According to HSE06, an O atom (bonded to 2 Si at 1.63 to 1.64 Å with an angle of 129°; 2.7 Å from the defect's centre; 0.5 Å into the amorphous SiO2 from the interface) at N on C's site with added H (charge 0; 2.1 Å into the 4H-SiC from the interface) in a stack of 4H-SiC(112̄0) with an overlayer of SiO₂ (remark: one small model of the interface) has a ground-state intrinsic atomic orbital (IAO) charge on the oxygen atom of -0.90 e.